According to DFT-r2SCAN, Y at an Ru site in a-Ru$_{70}$Ta$_{30}$ (sample mean, one value per site) (remark: this method missed its lab check; a learned potential made the glass; some hops differ from the host atom's; only 1 site gave a value; sites were chosen for an easy hop of the host's atom) has an activation energy of the vacancy hop relative to Ru's own (barrier difference less binding) of -2.34 eV. At the DFT-r2SCAN level, Si at an Ru site in a-Ru$_{72}$B$_{28}$ (sample mean, one value per site) (remark: this method missed its lab check; a learned potential made the glass; some hops end in hardly any well; other atoms move most in some hops; some hops differ from the host atom's; sites were chosen for an easy hop of the host's atom) shows an activation energy of the vacancy hop relative to Ru's own (barrier difference less binding) of -0.05 eV.